DFT (r2SCAN) gives LaPd4Sn2 [I4/mcm, tetragonal] a density of states at the Fermi energy including spin-orbit interaction of 0.48 per eV per atom.
r2SCAN+rVV10 gives RbSnBr2F [P21/m, monoclinic] a formation enthalpy of -1.82 eV per atom.
r2SCAN+rVV10 shifted to the HSE06 gap predicts that Tl3Y2PuS6 [C2/m] has a real part of the refractive index at 589 nm with the electric field 38° off the b axis of 2.61, a refractive index at 589 nm in a direction 42° from the a axis of 2.62 and a refractive index (589 nm, 38° from c) of 2.62.
DFT (r2SCAN) gives Ga6Cr4Se15 [Cm, monoclinic] a C46 of 0.7 GPa.
DFT (r2SCAN) gives Ta4Mn5Al [P4/mmm, tetragonal] a ħω_p (intraband, unscreened) of 3.26 eV, a lowest principal unscreened plasma frequency of 1.41 eV, a lowest volume plasmon energy Ep of 20.91 eV, a solar absorptivity of the opaque material of 43 %, a visible light transmittance of a 10 nm film of 16 % and a spectral width of the hyperbolic regime of 0.04 eV.
DFT (r2SCAN) predicts that Fe2Ni3Rh3 [Pmmm, orthorhombic] has a d ln M/d ln V of 0.66 and an inverse volume compressibility of 218 GPa.
r2SCAN+U predicts that Cs2CeV3F12 [R-3m, rhombohedral] has a formation enthalpy of -3.40 eV per atom.
r2SCAN+rVV10 gives C11H12N4S2 [P-1, triclinic] a formation enthalpy of 0.02 eV per atom.